| formula | space group | case | theory | result |
|---|---|---|---|---|
| cubic barium titanium oxide | - | +1.5% shear, axes [001] and [110] | rigid-ion Morse (force field) | strain energy 1.175 meV atom⁻¹; shearing stress 1.958 GPa |
| Y2Zr2Rh3 | R-3m | +1% biaxial strain in the (0001) plane, other dimensions held | PET-OMat-S (machine-learned potential) | strain energy 3.111 meV atom⁻¹; avg. in-plane stress (+ = tension) 2.274 GPa |
| pre-perovskite lead titanium oxide | - | uniaxially strained by -1.2% along [001] | MACE-MPA-0 (machine-learned potential) | strain energy 0.857 meV atom⁻¹; uniaxial stress σ (positive in tension) -1.471 GPa |
| ZrSnS4 | P-4m2 | -3% uniaxial strain along [001] | DFT (PBEsol) | strain energy 3.067 meV atom⁻¹; uniaxial stress σ (positive in tension) -1.360 GPa |
| AcRuCoO6 | P312 | biaxial ε∥ = -1%, (10-10) plane | PET-OMat-S (machine-learned potential) | strain energy 1.556 meV atom⁻¹; avg. in-plane stress (+ = tension) -1.826 GPa |
| TiSe5 | Cmcm | +1.2% biaxial strain in the (010) plane | r²SCAN+D3(BJ) | strain energy 2.700 meV atom⁻¹; avg. in-plane stress (+ = tension) 1.567 GPa |
| ordered Hf0.75Zr0.25PdGe | Pm | biaxial ε∥ = +1%, (001) plane | optB88-vdW | strain energy 2.577 meV atom⁻¹; avg. in-plane stress (+ = tension) 2.359 GPa |
| SnGe6Se3Te4 | R3m | biaxial ε∥ = -0.75%, (0001) plane | r²SCAN+rVV10 | strain energy 0.860 meV atom⁻¹; avg. in-plane stress (+ = tension) -0.703 GPa |
| ordered Cd0.2Zn0.8Se0.8Te0.2 | R3m | ε_biax = +2% in the (0001) plane, all other strains zero | DFT (PBEsol) | strain energy 7.071 meV atom⁻¹; avg. in-plane stress (+ = tension) 2.394 GPa |
| In7NAs6 | R3m | -1.6% biaxial strain in the (0001) plane | DFT (r2SCAN) | strain energy 5.666 meV atom⁻¹; avg. in-plane stress (+ = tension) -2.091 GPa |
| Mg2LaTaO6 | R-3 | uniaxially strained by +1% along [11-20] | DFT (r2SCAN) | strain energy 0.836 meV atom⁻¹; uniaxial stress σ (positive in tension) 2.225 GPa |
| CoIrPt4Al8 | C2/m | biaxial ε∥ = -0.8%, (010) plane | PET-OMAD-S (machine-learned potential) | strain energy 1.944 meV atom⁻¹; avg. in-plane stress (+ = tension) -2.633 GPa |
| CaPb3Ge2O8 | C2 | uniaxially strained by +1% along [010] | DFT (PBEsol) | strain energy 0.479 meV atom⁻¹; uniaxial stress σ (positive in tension) 0.998 GPa |
| Pb6CdSTe6 | R3m | biaxial ε∥ = +1%, (0001) plane | DFT (PBEsol) | strain energy 1.179 meV atom⁻¹; avg. in-plane stress (+ = tension) 0.623 GPa |
| Zr6GaP2 | P-62m | biaxial ε∥ = -1.5%, (0001) plane | PET-OMat-S (machine-learned potential) | strain energy 5.258 meV atom⁻¹; avg. in-plane stress (+ = tension) -2.923 GPa |
| ordered Hf0.5Zr0.5I2Cl | C2 | ε_biax = +2% in the (001) plane, all other strains zero | optB88-vdW | strain energy 3.327 meV atom⁻¹; avg. in-plane stress (+ = tension) 0.722 GPa |
| strontium pyrotantalate (Sr2Ta2O7) | Cmc21 | uniaxially strained by -1.5% along [010] | SevenNet-l3i5 (machine-learned potential) | strain energy 1.486 meV atom⁻¹; uniaxial stress σ (positive in tension) -1.972 GPa |
| CeRhIn | P-62m | biaxial ε∥ = -0.75%, (0001) plane | PET-OMat-S (machine-learned potential) | strain energy 0.882 meV atom⁻¹; avg. in-plane stress (+ = tension) -0.844 GPa |
| barium monosulfide (BaS) | P63/mmc | +6.75% shear, axes [0001] and [11-20] | OFR2 | strain energy 11.88 meV atom⁻¹; shearing stress 1.782 GPa |
| rhombohedral barium bismuth oxide | - | ε = -3% along [0001], all other strain components zero | DFT (r2SCAN) | strain energy 9.191 meV atom⁻¹; uniaxial stress σ (positive in tension) -5.600 GPa |
| HfTi3Se8 | C2/m | +0.75% biaxial strain in the (001) plane | DFT (r2SCAN) | strain energy 0.604 meV atom⁻¹; avg. in-plane stress (+ = tension) 0.728 GPa |
| L12 titanium trialuminide | - | uniaxially strained by -1% along [110] | PET-MAD-S 1.6 (machine-learned potential) | strain energy 0.728 meV atom⁻¹; uniaxial stress σ (positive in tension) -1.604 GPa |
| GeBi2Te4 | R-3m | biaxial ε∥ = -1%, (10-10) plane | GFN1-xTB (tight binding) | strain energy 1.164 meV atom⁻¹; avg. in-plane stress (+ = tension) -0.654 GPa |
| PbTi2SnO6 | Amm2 | uniaxially strained by -1% along [100] | DFT (r2SCAN) | strain energy 0.468 meV atom⁻¹; uniaxial stress σ (positive in tension) -1.228 GPa |